First-principles data

At the r²SCAN+D3(BJ) level, C4H8N2OS (#14) shows a lowest optical-branch frequency at the BZ center (negative for an imaginary mode) of 31.06 1/cm.
According to PBEsol, Ta2Ir5RuGe4 (#139) has a lowest optical-branch frequency at the BZ center (negative for an imaginary mode) of 69.26 1/cm.
At the PET-OMat-S (machine-learned potential) level, Co3CuO (Pm-3m) shows a lowest optical-branch frequency at the BZ center (negative for an imaginary mode) of 64.18 1/cm.
According to MACE-MPA-0 (machine-learned potential), Hf8Ni (#139) has a lowest optical-branch frequency at the BZ center (negative for an imaginary mode) of -47.68 1/cm.
At the SevenNet-l3i5 (machine-learned potential) level, SbTaO4 (#36) (remark: doubtful) shows a lowest optical-branch frequency at the BZ center (negative for an imaginary mode) of -73.63 1/cm.
According to MACE-MPA-0 (machine-learned potential), Hf2NiSi3 (#69) has a lowest optical-branch frequency at the BZ center (negative for an imaginary mode) of 30.54 1/cm.
At the rVV10 level, C2H6N10S2 (#2) (1.5 GPa) shows a lowest optical-branch frequency at the BZ center (negative for an imaginary mode) of 101.0 1/cm.
According to HISS, CaAgZnSi2 (#119) has a lowest optical-branch frequency at the BZ center (negative for an imaginary mode) of 96.41 1/cm.
According to PET-OMAD-S (machine-learned potential), Ga2Al3BAs6 (#8) has a lowest optical-branch frequency at the BZ center (negative for an imaginary mode) of 52.33 1/cm.
At the PET-OMat-S (machine-learned potential) level, WIrCo2 (#63) shows a lowest optical-branch frequency at the BZ center (negative for an imaginary mode) of 91.14 1/cm.
At the rVV10 level, C6H4ClNO2 (P1) shows a lowest optical-branch frequency at the BZ center (negative for an imaginary mode) of 67.97 1/cm.
At the SevenNet-0 (machine-learned potential) level, CuAlGaTe4 (#16) shows a lowest optical-branch frequency at the BZ center (negative for an imaginary mode) of 52.14 1/cm.